First-principles data

With HISS, we obtain for a (11-20)-oriented Ga1 H1 Rb1 Sb1 surface (space group P3m1, #156) (film 4.4 angstroms in thickness) an E_vac − E_VBM of 4.3 eV.

Calculations on a (001)-oriented Cd4 Mg1 O5 surface (space group I4/m, #87) (film 6.9 angstroms in thickness) with HSE06 yield an E_vac − E_VBM of 5.5 eV.

Calculations on a (100)-oriented Mg1 S3 Zn2 surface (space group I-4m2, #119) (film 5.8 angstroms in thickness) with r2SCAN+D4 yield an E_vac − E_VBM of 6.2 eV.

Calculations on a (010)-oriented Cd1 Hg1 Mg1 Te3 surface (space group Cm, #8) (film 9.2 angstroms in thickness) with SCAN+rVV10 yield an E_vac − E_VBM of 5.5 eV.

With PBEsol, we obtain for a (100)-oriented Ag1 Ga1 O4 Zn2 surface (space group I-42m, #121) (film 7.2 angstroms in thickness) an E_vac − E_VBM of 6.8 eV.

Calculations on a (110)-oriented Ba1 O8 Ti1 V2 surface (space group C2/m, #12) (film 4.7 angstroms in thickness) with HISS+SOC yield an E_vac − E_VBM of 9.4 eV.

With HSE06, we obtain for a (110)-oriented Cl6 Cs2 Fe1 Li1 surface (space group Fm-3m, #225) (film 7.1 angstroms in thickness) (remark: not the ground state) an E_vac − E_VBM of 7.7 eV.

With sX-LDA, we obtain for a (010)-oriented Al1 Ga2 In1 O6 surface (space group C2/c, #15) (film 9.0 angstroms in thickness) an E_vac − E_VBM of 8.0 eV.

With mBEEF, we obtain for the (110) surface of Cs2AgIrCl6 (space group Fm-3m) (14.2 Å film) an E_vac − E_VBM of 5.8 eV.

With HSE06, we obtain for a (110)-oriented Be1 Cd1 O2 surface (space group I-42d, #122) (film 4.9 angstroms in thickness) an E_vac − E_VBM of 6.5 eV.

Calculations on a (110)-oriented Bi1 Ga2 P1 surface (space group I-42d, #122) (film 6.2 angstroms in thickness) with MGGAC yield an E_vac − E_VBM of 5.0 eV.

Calculations on the (110) surface of Cs2MnCl6 (space group Fm-3m) (10.7 Å film) with WC yield an E_vac − E_VBM of 6.4 eV.

Calculations on a (001)-oriented Ge1 Si3 surface (space group Pmmn, #59) (slab thickness 21.9 Å, H-passivated) with EV93 yield an E_vac − E_VBM of 4.5 eV.

Calculations on the (001) surface of RbLiBr2 (space group Immm) (7.7 Å film) with PBEsol yield an E_vac − E_VBM of 6.2 eV.

Measurements on CaF2 (Fm-3m) find an ionisation energy of 11.96 eV (printed as work function, Fermi energy plus half the gap). Calculations on a (311)-oriented fluorite CaF2 surface (film 6.5 angstroms in thickness) with HSEsol yield an E_vac − E_VBM of 9.7 eV.

Calculations on a (11-20)-oriented O6 Sn1 V2 surface (space group P-31m, #162) (film 4.9 angstroms in thickness) with r²SCAN yield an E_vac − E_VBM of 6.9 eV.

With vdW-DF-cx, we obtain for a (100)-oriented Mg2 P4 Si1 Sn1 surface (space group I-4, #82) (film 14.5 angstroms in thickness) an E_vac − E_VBM of 5.0 eV.

With rVV10, we obtain for a sheet of GeAsSe (space group C2/m) (5 layers) an E_vac − E_VBM of 4.8 eV.

Calculations on a (010)-oriented Hg1 Se2 Tl2 surface (space group Pbam, #55) (film 11.4 angstroms in thickness) with PBEsol yield an E_vac − E_VBM of 5.1 eV.

Calculations on a (100)-oriented Cl3 Fr1 Tl2 surface (space group I4/mmm, #139) (film 4.7 angstroms in thickness) with HSE06 yield an E_vac − E_VBM of 6.1 eV.

With WC, we obtain for the (11-20) surface of InGeGaTe3 (space group P3m1) (4.2 Å film) an E_vac − E_VBM of 4.9 eV.

With HSE06, we obtain for a (001)-oriented Ge2 Si1 surface (space group P21, #4) (slab thickness 11.7 Å, H-passivated) an E_vac − E_VBM of 5.2 eV.

Calculations on a (010)-oriented Au1 Cl4 K5 surface (space group C2/m, #12) (film 8.9 angstroms in thickness) with PBEsol yield an E_vac − E_VBM of 5.0 eV.

Calculations on a sheet of TiMo2S5Se (space group Cm) (1 layer) with EV93 (remark: doubtful) yield an E_vac − E_VBM of 5.6 eV.